dried amorphous SiO2, with strained, exposed Si and 1.4 free OH per nm², reacted benzaldehyde (inserted into a surface Si-O bond), coverage 0.69 per nm² / r²SCAN on r²SCAN+rVV10 geometries (remark: one small patch, and a learned potential made the glass; the surface is metastable, as it has a lower form; other products may be lower) / shift of the vacuum level by the adsorbate (relative to the adsorbate-free surface) 0.08 eV